Simulation summary

hexagonal WC (P-6m2), -1.2% uniaxial strain along [0001]
functional: DFT-PBEsol
density of states within about 0.2 eV of the Fermi level: 0.152 states/eV per atom
mean Fermi velocity: 5.387 10⁵ m/s
Drude plasma energy (mean over directions): 3.451 eV
Drude plasma energy (in the basal plane): 3.609 eV
Drude plasma energy (along c): 3.112 eV
resistivity times mean free path, ρλ (mean over directions): 23.26 10⁻¹⁶ Ω m²